We ran r²SCAN on O-deficient site (V_O) with added F close to the a-Al2O3/a-In3GaZn2O8 interface (2.2 Å into the a-Al2O3 from interface 1) (remark: one site in one model; shallow levels aren't counted) and found that its stable charge q between the valence and conduction band edges of a-In3GaZn2O8 is 1 e.
When O vacancy near the amorphous HfO2/amorphous In3GaZn2O8 interface (d = 5.0 Å from interface 1 into a-In3GaZn2O8, first shell 3 Ga / 1 Zn) is calculated with TASK (remark: one site in one model; shallow levels aren't counted; the defect moves or rebonds away from this site; a lower structure may be missing), the stable charge q between the valence and conduction band edges of a-In3GaZn2O8 is 2 e.